tetragonal RbMoO(PO4)Cl (P4/nmm, #129) was studied in r2SCAN+U, where its isochoric specific heat capacity (298 K) equals 0.499 J/g·K.
cubic Be4TeO7 (F-43m, #216) was studied in r²SCAN, where its isochoric specific heat capacity (298 K) equals 0.616 J/g·K.
trigonal ordered Na0.5Li0.5NbO2 (P-3m1, #164) was studied in r²SCAN, where its isochoric specific heat capacity (298 K) equals 0.538 J/g·K.
tetragonal Cs2HgF4 (I4/mmm, #139) was studied in r²SCAN, where its isochoric specific heat capacity (298 K) equals 0.306 J/g·K.
Within r2SCAN+rVV10, monoclinic Cu(IO3)2·2H2O (P2_1/c, #14) is found to have an isochoric specific heat capacity (298 K) of 0.515 J/g·K.
Within r²SCAN, monoclinic GaNbO4 (P2/c, #13) is found to have an isochoric specific heat capacity (298 K) of 0.489 J/g·K.
monoclinic KGdW2O8 (C2/c, #15) was studied in r²SCAN, where its isochoric specific heat capacity (298 K) equals 0.328 J/g·K.
Within r2SCAN+rVV10, BiBr3 (C2/m) is found to have an isochoric specific heat capacity (298 K) of 0.218 J/g·K.
Within r²SCAN, monoclinic NaHSeO4 (P2_1/c, #14) is found to have an isochoric specific heat capacity (298 K) of 0.700 J/g·K.
Within r2SCAN+U, NaMnSi2O6 pyroxene is found to have an isochoric specific heat capacity (298 K) of 0.723 J/g·K.
Within r²SCAN, orthorhombic CsB3O5 (P2_12_12_1, #19) is found to have an isochoric specific heat capacity (298 K) of 0.498 J/g·K.
rhombohedral ScIn2CrO6 (R3, #146) was studied in r2SCAN+U, where its isochoric specific heat capacity (298 K) equals 0.454 J/g·K.
delafossite AgAlO2 (R-3m, #166) was studied in r²SCAN, where its isochoric specific heat capacity (298 K) equals 0.436 J/g·K.
Within r²SCAN, BeCN2 (I-4m2) is found to have an isochoric specific heat capacity (298 K) of 1.09 J/g·K.
tetragonal RbLiZn2O3 (P4_2/mnm, #136) was studied in r²SCAN, where its isochoric specific heat capacity (298 K) equals 0.523 J/g·K.
Within r²SCAN, tetragonal Sr3ZnON2 (P4/mmm, #123) is found to have an isochoric specific heat capacity (298 K) of 0.409 J/g·K.
Cs2ZrCl6 (Fm-3m) was studied in r2SCAN+rVV10, where its isochoric specific heat capacity (298 K) equals 0.374 J/g·K.
Within r2SCAN+rVV10, tetragonal Ag4TiTe4 (I-42m, #121) is found to have an isochoric specific heat capacity (298 K) of 0.219 J/g·K.
Within r2SCAN+rVV10, BaAu2GeS4 (I222) is found to have an isochoric specific heat capacity (298 K) of 0.250 J/g·K.
Within r²SCAN, rhombohedral ordered Ga0.5Al0.5BO3 (R-3, #148) is found to have an isochoric specific heat capacity (298 K) of 0.672 J/g·K.
orthorhombic Ti3O3N2 (Cmc2_1, #36) was studied in r²SCAN, where its isochoric specific heat capacity (298 K) equals 0.656 J/g·K.
Within r2SCAN+rVV10, tetragonal ordered Ba0.25Sr0.75S (P4/mmm, #123) is found to have an isochoric specific heat capacity (298 K) of 0.359 J/g·K.
Within r²SCAN, tetragonal Ag5AuF8 (I-4, #82) is found to have an isochoric specific heat capacity (298 K) of 0.362 J/g·K.
orthorhombic RbHo2Cu3S5 (Cmcm, #63) was studied in r²SCAN, where its isochoric specific heat capacity (298 K) equals 0.335 J/g·K.
NaGdMgWO6 (P21) was studied in r²SCAN, where its isochoric specific heat capacity (298 K) equals 0.397 J/g·K.
Within r2SCAN+U, tetragonal SrMg14NiO16 (P4/mmm, #123) is found to have an isochoric specific heat capacity (298 K) of 0.825 J/g·K.
Within r²SCAN, monoclinic Lu2Si2O7 (C2/m, #12) is found to have an isochoric specific heat capacity (298 K) of 0.361 J/g·K.
Within r²SCAN, rhombohedral Mg3V2O8 (R-3m, #166) is found to have an isochoric specific heat capacity (298 K) of 0.763 J/g·K.
monoclinic SrP2O6 (P2_1/c, #14) was studied in r²SCAN, where its isochoric specific heat capacity (298 K) equals 0.590 J/g·K.
Within r2SCAN+rVV10, Cs4Au6S5 (P31m) is found to have an isochoric specific heat capacity (298 K) of 0.188 J/g·K.
monoclinic BiRuO4 (Pc, #7) was studied in r²SCAN, where its isochoric specific heat capacity (298 K) equals 0.319 J/g·K.
W6PCl17 (C2) was studied in r2SCAN+U+rVV10, where its isochoric specific heat capacity (298 K) equals 0.315 J/g·K.